First-principles data

| compound | symmetry | case | theory | remark | result |
|---|---|---|---|---|---|
| gas-phase EI fragmentation pathway AsO2F + e⁻ → AsOF + O⁺ + 2e⁻ | - | - | r2SCAN-D4//ωB97X-D3(BJ) | not checked against measurements | thermochemical threshold at 0 K 16.49 eV |
| non-crystalline InGaZnO4 | - | reaction In-O + H2O → In-OH + H-O of one molecule with one In-O bond, minimum over the sampled bonds of this type | r2SCAN+rVV10 | this method missed its lab check on reaction energies; a learned potential made the glass; the search is unsure in glasses with a metal; the attacked bond doesn't fully break | ΔE_rxn (vs. free molecule + empty glass, negative = favourable) -0.80 eV |
| gas-phase reaction AlMe2(OiPr) + H2O → AlMe2(OH) + iPrOH | - | - | PBE0-D3(BJ) | not checked against measurements; the saddle lies below the separated products; the reactants first form a complex; the barrier from the reactants' complex may be much higher | enthalpy of activation at 298 K (one step, relative to separated reactants) -63.5 kJ mol⁻¹; single-step activation entropy from isolated reactants at T = 298 K, p = 1 bar -166 J/(mol K) |
| gaseous SiMe2(NEtMe) | - | name: (ethylmethylamido)dimethylsilicon | ωB97X-D3(BJ) | - | zero-point energy EZP 5.054 eV |
| AlAgLi2 | F-43m | monocrystalline with (110) top facet, current flow along [1-10], zero surface specularity | r2SCAN + a Boltzmann size-effect model | not checked against measurements; its bulk resistivity comes from a calculation that missed its lab check | ρ(295 K) of a square wire, w = h = 5 nm 25.0 μΩ cm; ρ(295 K) of a square wire, w = h = 10 nm 15.5 μΩ cm; ρ(295 K) of a square wire, w = h = 20 nm 10.8 μΩ cm |
| N in place of O at the 180° domain wall on (100) in polar orthorhombic (Pca21) ZrO2 | - | with the tetragonal pattern kept and the polar layers in register, charge -1, defect at (0.25, 0.75, 0.25) of the non-polar parent's cell, 3-fold O site, one defect per 51 Å² of wall, wall moving with oxygen staying in its cation tetrahedron | LDA on r2SCAN+rVV10 geometries | not checked against measurements; depends on the cell's width | activation energy for motion of an equal area of pristine domain wall 0.186 eV |
| isolated system of one neutral silicon atom and one neutral lanthanum atom | - | spin treatment: unrestricted, state: lowest found | scalar-relativistic r2SCAN | - | 2M_S at R = 0.8 Å 3; 2M_S at R = 0.9 Å 3; 2M_S at R = 1 Å 3; 2M_S at R = 1.1 Å 1; 2M_S at R = 1.2 Å 1; 2M_S at R = 1.3 Å 1 |
| non-crystalline SiO2 | - | one NO molecule, static, min.-energy site, 1 cell, d(center–nearest atom) = 3.19 Å in pristine glass, min. contact d(N···O) = 2.97 Å | r2SCAN+rVV10 | a learned potential made the glass; the search can miss sites where the gas takes an electron or reacts | overall charge on the molecule by Bader partitioning -0.01 e; fraction of the free-molecule spin retained on the molecule 0.99; intramolecular bond distance 1.166 Å; largest single-atom displacement of the glass network 0.03 Å; glass-network distortion energy ΔE_dist 0.00 eV |
| amorphous Al2O3 with 7.2 F per nm² | - | reaction F* + HfCl4 → Cl* + HfFCl3, 1.11 nm² cell | r2SCAN+rVV10 | one patch of a glass that a learned potential made; other bonds change too; the slab has a lower form | d(Cl–Al) of the new bond in the product 2.11 Å |
| gaseous FeCl2(CO)2 | - | name: dicarbonyldichloroiron | r2SCAN-D4//ωB97X-D3(BJ) | - | electronic energy difference (triplet minus quintet) 0.22 eV |
| fifth transition state in the aqueous cleavage of the Si-O bond of SiF3-OGe(OH)3 (a cluster model of SiGe's oxide) by HF | - | 3 further explicit waters, etchant at 1 mol/L, associative path; at this point: Si-O breaks | B3LYP-D4/C-PCM | - | length of the Si–O bond to the leaving group 2.699 Å; magnitude of the imaginary wavenumber 43 cm⁻¹ |
| reaction RhCp(CO)2* + H* → Rh(CO)2* + CpH* on Rh(111) precovered with 12.7 H per nm² | - | simulation cell of 1.57 nm² in the surface plane | rev-vdW-DF2 | this method missed its lab check on clean surfaces' barriers; the barrier may be too high, as the path starts above the reactants' lowest state; the clean surface's value is doubtful; no saddle was found on the path; the clean surface's cell may differ in width | coverage-induced shift of the proposed path's energy maximum (vs. clean surface, gas-phase reference) 2.66 eV |
| reaction MoH2Cp2* + H* → MoHCp2* + H2* on Si-terminated hexagonal MoSi2(10-11) | - | - | optB88-vdW//rev-vdW-DF2 | this method puts whole depositions too far uphill; the surface itself rearranges | energy of reaction with all species adsorbed separately -0.10 eV |
| amorphous indium gallium zinc oxide with an atomic ratio of In:Ga:Zn = 1:1:2 | - | Ga atom (neighbours O at 1.82, 1.85, 1.85 and 1.89 Å; nearest metal Zn at 2.97 Å), sample 2, generated by quenching, no defect introduced | DFT-r2SCAN | not checked against measurements; a learned potential made the glass | Ga 1s BE shift (initial state only) vs. mean Ga BE of the defect-free film -0.08 eV |
| Au | Fm-3m | free-standing 0.47 nm diameter [100] nanowire, 4 atoms per period | DFT-r2SCAN | not checked against measurements | energy ΔE above the bulk crystalline phase (T = 0 K) 1.345 eV per atom; excess energy normalized by the nominal surface area at 0 K 1.43 J/m² |
| the reaction BH2OC(CH3)(CHC(CH3)(O))* → acac* + BH2* on Ru(10-11) | - | acac: acetylacetonate | rev-vdW-DF2 | - | stretched B-O bond length in the TS geometry (bond breaking) 2.18 Å; modulus of the imaginary harmonic frequency of the transition structure on a rigid slab 241 cm⁻¹; net Bader charge of the adsorbate at the transition state -1.10 e; zero-point energy correction to the forward activation energy -0.04 eV |
| GaAs | P6_3mc | inversion domain boundary of the type IDB* on (10-10) | PBEsol on r2SCAN geometries | not checked against measurements | planar fault energy 198 mJ/m² |
| decomposition of surface-bound SiH2F to surface-bound SiH2 and fluorine adatom on Ir(211) | - | - | r2SCAN+rVV10//rev-vdW-DF2 | not checked against measurements; a pose with a barely broken bond is lower | energy of reaction with all species adsorbed separately 0.19 eV |
| fluorinated wz-ZnO(10-10), 11.9 F nm⁻² | - | reaction Zn* + 2 F* + Htfac(g) → Zn vacancy + ZnF(tfac)(g) + HF(g) (tfac = trifluoroacetylacetonate) at a top Zn atom (originally bonded to 4 F and 1 O), lateral cell area of 1.34 nm² | RPBE//r2SCAN+rVV10 | r2SCAN+rVV10 missed its lab check on which materials etch; the surface is metastable, as it has a lower form | energy of the overall reaction per atom removed 1.19 eV |
| pseudomorphic W/Mo(100) | - | 1 ML thick | r2SCAN+rVV10 | the program warned about an electronic state; the slab's magnetism may be an artefact | workfunction 4.18 eV; shortest distance between the first layer and substrate Mo atoms 2.62 Å; q_Bader per atom (first layer) -0.18 e; abs(μ_spin) per atom (Hirshfeld, top layer) 0.00 μ_B; surface d-band center vs. EF, top layer 0.19 eV |
| gas-phase reaction TeBr2 + NH3 → TeBr(NH2) + HBr | - | - | ωB97M-V//PBE0-D3(BJ) | not checked against measurements; the barrier from the reactants' complex may be much higher | enthalpy of activation at 298 K (one step, relative to separated reactants) 110.6 kJ mol⁻¹; one-step free-energy barrier at T = 298 K and p = 1 bar, measured from the isolated reactants 154 kJ mol⁻¹; one-step free-energy barrier at T = 500 K and p = 1 bar, measured from the isolated reactants 184 kJ mol⁻¹; one-step free-energy barrier at T = 700 K and p = 1 bar, measured from the isolated reactants 214 kJ mol⁻¹ |
| the reaction AlH(Cp)* → AlH* + (Cp)* on Al/Ni-terminated NiAl(110) | - | - | optB88-vdW//rev-vdW-DF2 | this method puts whole depositions too far uphill | energy of reaction with all species adsorbed separately 0.41 eV |
| otherwise H-covered Si(111) | - | band of the bend of SiH bonded to three Si (2 modes per cell) at the reacting site after the step SiH4(g) → SiH3* + H* (at two neighbouring top atoms (bare Si and bare Si)), 1.2 nm² cell | DFT-PBEsol | the product may have lower forms | ω_harm (intensity-weighted mean) 591 cm⁻¹ |
| wurtzite GaN | P6_3mc | Cu at an interstitial site, net charge +1 e | DFT-PBEsol | - | smallest eigenvalue of the on-site force-constant matrix of Cu 6.6 eV/Å²; middle eigenvalue of the on-site force-constant matrix of Cu 11.3 eV/Å²; on-site IFC of Cu (stiffest axis) 11.3 eV/Å² |